First-principles data

| crystal | symmetry | system | functional | remark | rigid ΔW_sep per Mn atom (doped minus pure crystal) [eV] | maximum traction under rigid separation (estimated at the r2SCAN peak-traction opening) [GPa] | peak traction change Δσ_max/σ_max,0 relative to the pure crystal (estimated at the r²SCAN peak opening) [%] |
|---|---|---|---|---|---|---|---|
| tetragonal MoSi₂ | I4/mmm, No. 139 | cleavage through a sheet of Mn on Mo sites in the (001) plane, C11b structure, 2.44 Mn per nm² or 1 per 4 primitive cells of the plane, neutral cell, cut between atomic planes 1.33 Å apart, with Si outermost on both sides | PBEsol on rescaled r²SCAN geometries | not checked against measurements; may be of another magnetic state | -0.38 | 35.0 | -2.4 |